First-principles data

ruthenium(0001)/zircon-type yttrium phosphate (100) stack | r²SCAN+rVV10 (remark: this method failed a lab check: a work of adhesion's change between two substrates) | work of separation 1.01 J/m² | work of adhesion (at most twice the metal's surface energy) 1.01 J/m² | contact angle 134 degrees
P-3m1 ZrTe2(0001) on I-42d SiO2(001) | r²SCAN+rVV10 with HSE06 band edges (remark: this method failed a lab check: a barrier's change between two metals on one substrate) | electron barrier 2.62 eV | hole barrier 5.20 eV
Pm-3m Ni3Si(100) on I41/amd TiO2(112) | r²SCAN+rVV10 (remark: this method failed a lab check: work of separation) | work of separation 1.68 J/m²
VPt on CdTe(001) | r²SCAN with HSE06 band edges (remark: this method failed its lab check) | electron barrier 0.74 eV | hole barrier 0.50 eV
Ge7Sn with an a-Al2O3 overlayer | r²SCAN with hybrid band edges (remark: a learned potential made the glass; this method failed its lab check) | electron barrier 3.149 eV | hole barrier 4.082 eV
Fm-3m NbC(100) on Ibam Ba2ZnBi2(010) | r²SCAN+rVV10 (remark: this method failed a lab check: work of separation) | work of separation 0.85 J/m²
GaP0.0625Sb0.9375–indium arsenide heterointerface grown on InAs(001) | HSE06 with spin–orbit coupling | electron barrier from the first layer into the second -0.829 eV | hole barrier from the first layer into the second 0.549 eV | theoretical first layer's gap 0.579 eV | theoretical second layer's gap 0.300 eV
hexagonal tantalum disulfide (0001)/hexagonal zinc(0001) | r²SCAN+rVV10 | work of separation 0.84 J/m² | shortest distance across 2.45 Å | contact potential 1.88 eV
iridium monosilicide/aluminum antimonide (001) interface | r²SCAN with HSE06 band edges (remark: this method failed a lab check: a barrier's change between two contacts on one III–V crystal; this method failed a lab check: a barrier's change between two nitrides or other such compounds on Si or Ge) | electron barrier 0.91 eV | hole barrier 0.67 eV
tetragonal InGaAs2(112) [zincblende (110)]/monoclinic SrBiO3(010) | r²SCAN+rVV10 | work of separation 1.78 J/m² | shortest distance across 1.80 Å | interface dipole 0.57 eV
In0.6875Ga0.3125P–In0.125Ga0.875As heterointerface grown on In0.125Ga0.875As(001) | HSE06 with spin–orbit coupling | electron barrier from the first layer into the second -0.170 eV | hole barrier from the first layer into the second -0.428 eV | theoretical first layer's gap 1.650 eV | theoretical second layer's gap 1.051 eV
dihafnium silicide/silicon(111) interface, with segregated Mo | r²SCAN with HSE06 band edges (remark: this method failed its lab check) | electron barrier 0.47 eV | hole barrier 0.65 eV
bismuth(01-12)/single-layer zirconium diselenide | r²SCAN+rVV10 with HSE06 band edges (remark: this method failed a lab check: a barrier's change between two contacts, against spectra) | electron barrier 0.228 eV | hole barrier 0.814 eV
tetragonal Zr3Te(110)/tetragonal tin monoxide (001) | r²SCAN+rVV10 (remark: this method failed a lab check: work of separation) | work of separation 1.95 J/m²
P63/mmc PtSn(10-10) on R-3c AlF3(11-20) | r²SCAN+rVV10 | shortest distance across 2.78 Å | interface dipole 0.01 eV
P-3m1 NiTe2(0001) on P-6m2 InSe(0001) | r²SCAN+rVV10 with HSE06 band edges (remark: this method failed a lab check: a barrier's change between two metals on one substrate) | electron barrier 0.08 eV | hole barrier 1.02 eV
hafnium/cadmium sulfide (0001) interface | r²SCAN | interface energy -1.17 J/m²
V3B2/Ga2AsP(001) interface | r²SCAN with HSE06 band edges (remark: this method failed its lab check) | electron barrier 0.85 eV | hole barrier 0.96 eV
I4/mmm Pa(110) on Fddd SrN6(001) | r²SCAN+rVV10 | shortest distance across 2.10 Å | interface dipole 0.16 eV
hexagonal NbAu2(11-20)/cubic YPd3(100) | r²SCAN+rVV10 | work of separation 3.42 J/m² | shortest distance across 2.55 Å | contact potential 0.28 eV
monolayer α-In2Se3 (tetrahedral In down) on Cu(110) | r²SCAN+rVV10 with HSE06 band edges (remark: this method failed a lab check: a barrier's change between two contacts, against spectra) | electron barrier 0.183 eV | hole barrier 1.355 eV
erbium/cadmium telluride (001) interface | r²SCAN | interface energy -1.45 J/m²
amorphous SiO2/predominantly crystalline HfO2 with an oxide layer of 75% gallium and 25% barium | r²SCAN with HSE06's opening (remark: a learned potential made the glass) | theoretical slab gap 4.826 eV
Cmcm TiSi2(010) on I41/a BaMoO4(001) | r²SCAN+rVV10 with HSE06 band edges (remark: this method failed a lab check: a barrier's change between two metals on one substrate) | electron barrier 0.90 eV | hole barrier 4.62 eV